alpha-caesium lead iodide (at 2 GPa) was studied in PBEsol+D3, where its calculated energy gap equals 0.72 eV. Within HSE06, a 2D sheet of calcium cadmium chloride (CaCdCl4) is found to have a calculated smallest valence-to-conduction band gap at the same k-point of 5.555 eV.